{"formula": "Li2Pb2S3", "sg": "C2/m", "xc": "PET-OMAD-S (machine-learned potential)", "lowest Γ-point phonon frequency excluding acoustic modes (imaginary reported as negative) [cm⁻¹]": 43.70}
{"formula": "HfZrZn2", "sg": "P4mm", "xc": "PBEsol", "lowest Γ-point phonon frequency excluding acoustic modes (imaginary reported as negative) [cm⁻¹]": 96.40, "basal-plane ρe-ph at 300 K [μΩ cm]": 24.99, "c-axis ρe-ph at 300 K [μΩ cm]": 59.04, "λ": 0.531, "electronic mean free path at T = 300 K [nm]": 4.971}
{"formula": "tetragonal CdYLa2", "sg": "P4/mmm", "xc": "HSE06", "lowest Γ-point phonon frequency excluding acoustic modes (imaginary reported as negative) [cm⁻¹]": -45.08}
{"formula": "cubic Fe4TiMg", "sg": "F-43m", "xc": "EAM (force field)", "lowest Γ-point phonon frequency excluding acoustic modes (imaginary reported as negative) [cm⁻¹]": 137.6}
{"formula": "tetragonal AlAgSiS4", "sg": "I-4", "case": "biaxially strained by -0.5% in the (001) plane", "xc": "PBEsol", "lowest Γ-point phonon frequency excluding acoustic modes (imaginary reported as negative) [cm⁻¹]": 65.23, "mean high-frequency relative permittivity": 5.751, "static refractive index n(0) averaged over directions": 2.398, "birefringence (ne − no)": 0.005}
{"formula": "trigonal Al3BAs3Sb", "sg": "P3m1", "xc": "PBEsol", "remark": "doubtful: differences from other cells or methods may come from unequal k-meshes, smearings or other settings", "lowest Γ-point phonon frequency excluding acoustic modes (imaginary reported as negative) [cm⁻¹]": 43.38}
{"formula": "triclinic AgTiBr6", "sg": "P-1", "xc": "r²SCAN", "lowest Γ-point phonon frequency excluding acoustic modes (imaginary reported as negative) [cm⁻¹]": 43.68}
{"formula": "Ni4LiSb", "sg": "C2/m", "xc": "HSE06", "lowest Γ-point phonon frequency excluding acoustic modes (imaginary reported as negative) [cm⁻¹]": 118.6}
{"formula": "tetragonal La2SrSe2F4", "sg": "I4/mmm", "case": "same cell size and shape as SrLa2S2F4", "xc": "HSE06", "lowest Γ-point phonon frequency excluding acoustic modes (imaginary reported as negative) [cm⁻¹]": 70.67}
{"formula": "Sc2ZnGeN4", "sg": "I-4", "xc": "r²SCAN", "lowest Γ-point phonon frequency excluding acoustic modes (imaginary reported as negative) [cm⁻¹]": 176.9, "mean high-frequency relative permittivity": 6.072, "static refractive index n(0) averaged over directions": 2.464, "birefringence (ne − no)": -0.004}
{"formula": "monoclinic InAgTe2O8", "sg": "C2/m", "case": "biaxially strained by +1.5% in the (001) plane", "xc": "PET-MAD-S 1.6 (machine-learned potential)", "remark": "doubtful: it relaxed to a cell whose proportions differ from the given one's by over 8%", "lowest Γ-point phonon frequency excluding acoustic modes (imaginary reported as negative) [cm⁻¹]": 59.42}
{"formula": "rhombohedral ordered Cd0.5Zn0.5S", "sg": "R3m", "xc": "PBEsol", "lowest Γ-point phonon frequency excluding acoustic modes (imaginary reported as negative) [cm⁻¹]": 35.02, "in-plane (⊥ c) lattice thermal conductivity at 300 K [W/(m K)]": 8.318}